LaY3LuP5 (Cm, #8) | DFT (PBEsol) | electronic density of states near the Fermi level (within about 0.4 eV): 0.142 states/eV per atom
BaSrSe2O8 (R-3) | DFT (r2SCAN) | E_f: -1.81 eV per atom